First-principles data

single Cu adatom at a close-packed Cu(100) step with W occupying half of the edge sites in alternation; r2SCAN+rVV10 (remark: this method missed its lab check on metal adatoms; the added element's arrangement is assumed); E_ads(step foot) relative to the gas-phase atom (negative = exothermic): -4.009 eV
one adsorbed Ir atom at a B-type step (triangular microfacet) of Ir(111) with an alternating Ir–Ti step edge; RPBE (remark: the same calculation in r2SCAN+rVV10 missed its lab check on metal adatoms; the adatom is metastable, as it's lower once it enters or rearranges the surface; the added element's arrangement is assumed); E_ads(step foot) relative to the gas-phase atom (negative = exothermic): -5.781 eV